First-principles data

Pd5Sn (R32) by PET-MAD-S 1.6 (machine-learned potential) → G_Hill 38.52 GPa, Young's modulus (Voigt–Reuss–Hill average) 106.5 GPa, stiffness matrix element C11 213.1 GPa, stiffness matrix element C12 132.2 GPa, stiffness matrix element C13 107.2 GPa, stiffness matrix element C33 232.9 GPa
orthorhombic Ba₂HgAsBi (Cmc2₁) by GGA-PBEsol → lowest zone-centre optic mode frequency (negative when imaginary) 32.76 cm^-1
triclinic Sn₄InNi₂Y₄ (P1̄), Inᵢ⁰ defect, 33-atom cell by HSE → D(E) averaged from about 0.4 eV below to about 0.4 eV above EF 0.359 states/eV per atom
orthorhombic Al₈RhRu₃ (Immm) by r²SCAN → E_f -0.8 eV per atom
hexagonal Ag₅Se (P6̄2m), (101̄0) facet, 17.5 Å film by HSE → vacuum work function 5.0 eV
tetragonal K₂RbH₂F (I4/mmm), (110) facet, 5.6 Å film by LDA (remark: doubtful: it includes the strain energy of another functional's geometry) → surface energy σ 0.2 J m-2
Be6Hg2MgZn3Te12 (Cm) by MACE-MPA-0 (machine-learned potential) → mean atomic volume 28 Å³ per atom
orthorhombic LaLiGe₂ (Pnma), Si_Ge defect (4-fold site), 1 in 16 by GGA-PBEsol → energy of substitution 0.2 eV
tetragonal Nb₃Ge₂ (P4/mbm) by mBEEF (remark: doubtful: it includes the strain energy of another functional's geometry) → E_f -0.5 eV per atom
cubic V₂U (Fd3̄m), Va_V⁰ defect, 24-atom cell by PBEsol+SOC (remark: doubtful: the average over energy may be far from the value at the Fermi level itself, and can even change the other way) → D(E) averaged from about 0.4 eV below to about 0.4 eV above EF 1.840 states/eV per atom
HfZrInAl (P4mm), neutral In-on-Al antisite, 32-atom cell by r²SCAN → avg. 1NN radial relaxation around the defect (+ outward, − inward) 0.038 Å, maximum host-atom displacement Δr_max 0.042 Å
Fe5NiIr5Ga (P1) by PET-OMat-S (machine-learned potential) (remark: not the ground state) → mean atomic volume 13 Å³ per atom